We ran r2SCAN with independent particles and HSE06's gap, where absorption reaches 1 per μm on orthorhombic RbKCdSn (space group Pmmn, orthorhombic) (gap: HSE06, wavelength: 589, thickness: 30) (remark: 0.31 eV above the gap) and found that its optical absorption edge taken at α = 1 μm⁻¹ is 0.70 eV.

When TiO2 (I41/amd) is measured, the static permittivity is 30 (anatase). When anatase TiO2 is calculated with DFT-r2SCAN, the ε_s is 47.0.

When Rh5Si3 (space group Pbam) is calculated with DFT-PBEsol, the K_0 is 228 GPa.

When orthorhombic Mn4B4H (space group Pmm2, orthorhombic) is calculated with DFT-r2SCAN (remark: the magnetic order is undecided), the largest atomic magnetic moment is 2.30 μB, the volume magnetization μ_0M is 1.51 T, the Fermi-level spin polarization magnitude is 23 % and the min(E_non-FM) − E_FM is 3 meV per magnetic atom.

We ran r2SCAN with the gap of HSE06, with independent particles on monoclinic Ga13O6Se9 (space group C2, monoclinic) (gap: HSE06, wavelength: 248, period: 100, width: 30, height: 150) and found that its refractive index n of the film at 248 nm is 3.36 and its k (film, λ = 248 nm) is 1.49.

When tetragonal AcCdPO (space group P4/nmm, tetragonal) (temperature: 300) is calculated with DFT-HSE06, the κ_L along c at 300 K (HSE06, phonon BTE) is 2.44 W/(m K).

We ran r2SCAN+rVV10 on orthorhombic CsRbCdSiSe4 (space group I222, orthorhombic) and found that its elastic shear modulus is 12 GPa and its elastic modulus is 31 GPa.

When HfNH (space group R-3m) is calculated with DFT-HSE06, the theoretical min. direct gap is 3.02 eV.